{"compound": "bare (0001)-oriented ruthenium surface", "system": "intact adsorbed SiF2, coverage 0.99 per nm²", "method": "r2SCAN on r2SCAN+rVV10 geometries", "adsorbate-modified work function [eV]": 5.50}